First-principles data

Calculations on V_Mg in MgHgZn2S4 in I-42m, tetragonal with DD-RSH-CAM yield a (2+/0) transition level above the valence band of 1.19 eV, a (2+/0) transition level below the conduction band of 2.11 eV, a (0/2-) transition level above the valence band of 1.68 eV and a (0/2-) transition level below the conduction band of 1.62 eV. With DD-RSH-CAM, we obtain for Br on Se's site in InGeSe in R-3m a (+/0) donor level above the valence band of 0.93 eV and a donor ionization energy (+/0) of 0.01 eV. With HSE06, we obtain for F_Se in zinc-blende CdSe in F-43m, cubic a (+/0) donor level above the valence band of 1.51 eV and a donor ionization energy (+/0) of 0.01 eV. With r2SCAN with HSE06 band edges, we obtain for Ca vacancy in cotunnite-type CaH2 in Pnma a (2+/0) transition level above the valence band of 1.64 eV, a (2+/0) transition level below the conduction band of 2.42 eV, a (0/2-) transition level above the valence band of 2.31 eV and a (0/2-) transition level below the conduction band of 1.74 eV.